DFT results

wurtzite Al0.75Sc0.25N with La on 8.33% of the cation sites, (0001) film at +3% biaxial strain, one quasi-random Al32Sc12La4N48 cell; r2SCAN+rVV10; average QTAIM atomic charge of Al 2.48 e; average QTAIM atomic charge of La 1.81 e; average QTAIM atomic charge of Sc 1.89 e; average QTAIM atomic charge of N -2.28 e
AlN in the NaCl (B1) structure containing 33.3% magnesium and 16.7% tantalum on the metal sites, stress-free, one quasi-random Al24Mg16Ta8N48 cell; r2SCAN+rVV10; average QTAIM atomic charge of Al 2.53 e; average QTAIM atomic charge of Ta 2.61 e; average QTAIM atomic charge of Mg 1.71 e; average QTAIM atomic charge of N -2.27 e
zinc blende Al0.75Sc0.25N with Zn on 8.33% of the cation sites and Si on 8.33% of the cation sites, stress-free, one quasi-random Al28Sc12Si4Zn4N48 cell; r2SCAN+rVV10; average QTAIM atomic charge of Al 2.48 e; average QTAIM atomic charge of Sc 1.86 e; average QTAIM atomic charge of Zn 1.06 e; average QTAIM atomic charge of Si 3.12 e; average QTAIM atomic charge of N -2.26 e
tetragonal (P42/nmc) HfO2 with Al on 6.25% of the cation sites and compensating vacancies on 1.56% of the O sites, clamped to the polar phase's (001) plane at -2% biaxial strain, in its own lowest orientation, one quasi-random Hf30Al2O63 cell; r2SCAN+rVV10 (remark: the tetragonal cell is distorted, and is tetragonal only on average); average QTAIM atomic charge of Al 2.58 e; average QTAIM atomic charge of Hf 2.73 e; average QTAIM atomic charge of O -1.38 e
AlN in the wurtzite structure with 2.08% C and 2.08% O anion substitution, stress-free, Al48CN46O cell; r2SCAN+rVV10; average QTAIM atomic charge of Al 2.50 e; average QTAIM atomic charge of N -2.50 e; average QTAIM atomic charge of C -3.16 e; average QTAIM atomic charge of O -1.76 e
zincblende AlN with 33.3% Lu cation substitution, stress-free, one quasi-random Al32Lu16N48 cell; r2SCAN+rVV10; average QTAIM atomic charge of Al 2.48 e; average QTAIM atomic charge of Lu 1.90 e; average QTAIM atomic charge of N -2.29 e
polar orthorhombic (space group No. 29) Hf$_{0.5}$Zr$_{0.5}$O$_2$ co-substituted with Al (6.25% of cation sites) and Gd (6.25% of cation sites) plus compensating O-site vacancies (3.12% of O sites), stress-free, one quasi-random Hf14Zr14Al2Gd2O62 cell; r2SCAN+rVV10; average QTAIM atomic charge of Al 2.59 e; average QTAIM atomic charge of Hf 2.72 e; average QTAIM atomic charge of Zr 2.68 e; average QTAIM atomic charge of Gd 2.20 e; average QTAIM atomic charge of O -1.37 e
Al$_{0.67}$Sc$_{0.33}$N (wurtzite), Zn content 4.17% and Si content 4.17% of cation sites, stress-free, one quasi-random Al28Sc16Si2Zn2N48 cell; r2SCAN+rVV10; average QTAIM atomic charge of Al 2.49 e; average QTAIM atomic charge of Sc 1.88 e; average QTAIM atomic charge of Si 3.12 e; average QTAIM atomic charge of Zn 1.08 e; average QTAIM atomic charge of N -2.26 e